Al2GeO4 (Ama2), gap: HSE06, wavelength: 589, thickness: 500 | r2SCAN with independent particles and HSE06's gap, at 589 nm | refractive index at 589 nm (for photon energies below the direct gap) 1.782 | birefringence at 589 nm (if below the direct band gap) 0.103
In2Mo3O12 (Pbcn), gap: HSE06, wavelength: 589, thickness: 500 | r2SCAN with independent particles and HSE06's gap, at 589 nm | refractive index at 589 nm (for photon energies below the direct gap) 1.83 | birefringence at 589 nm (if below the direct band gap) 0.007
Ga4O9Sr3 (P-1), gap: HSE06, wavelength: 589, thickness: 500 | r2SCAN with independent particles and HSE06's gap, at 589 nm | refractive index at 589 nm (for photon energies below the direct gap) 1.753 | birefringence at 589 nm (if below the direct band gap) 0.016
BBrO3Pb2 (P321), gap: own, wavelength: 589, thickness: 500 | r2SCAN with independent particles and r2SCAN's gap, at 589 nm | refractive index at 589 nm (for photon energies below the direct gap) 2.15 | birefringence at 589 nm (if below the direct band gap) 0.029